DFT results

Calculations on In3AuSn (space group Cm) (-2% uniaxial strain along [010]) with PBE yield a N(E) within ~0.2 eV of E$_F$ of 0.438 states/eV per atom, a strain energy of 0.458 meV per atom and an applied uniaxial stress (σ > 0 for tension) of -0.125 GPa.
With PET-OMat-S (machine-learned potential), we obtain for HfTi$_3$C$_3$N (space group R3m) a lowest q = 0 optical phonon frequency ν$_{opt}$ (minus sign if imaginary) of 113.3 cm-1.
Calculations on the cesium zinc chloride Cs$_4$ZnCl$_6$ (space group Im$\bar{3}$m) with PBEsol yield a cell volume per atom of 40.1 Å3/atom.
Calculations on the tungsten molybdenum rhenium sulfide W$_2$MoReS$_8$ (space group P3m1) (-1.2% uniaxial strain along [11-20]) with PBE+D3(BJ) yield a length of lattice vector a of 3.142 Å, a c-axis lattice parameter of 24.12 Å, a mass density of 7.350 g/cm³, a mean nearest-neighbor separation of 2.398 Å, a shortest W–X distance (X in the first shell) of 2.401 Å and a longest W bond length in the first coordination shell of 2.410 Å.
With GW (G0W0 from PBE), we obtain for theta-Al$_2$O$_3$ (-4.5% biaxial strain in the (001) plane) a calculated energy gap of 7.66 eV. Measurements on unstrained Al2O3 (θ, C2/m) find a band gap of 7.4 eV.
With PBE+D3, we obtain for CuPt-ordered InGaSb2 (space group R3m) (+2.4% biaxial strain in the (0001) plane) (remark: without LO-TO splitting) a highest Γ-point phonon frequency of 201 cm-1.
Calculations on FeCo2NiB2 (space group Cm) (+2% biaxial strain in the (001) plane) with PBE yield a perpendicular strain ε$_⊥$ along the (001) normal of -1.995 %.
With LDA, we obtain for the strontium titanium oxide SrTiO$_3$ (space group P6$_3$/mmc) a calculated energy gap of 1.72 eV. Experimentally, SrTiO3 (perovskite) has a band gap of 3.2 eV (approximate value).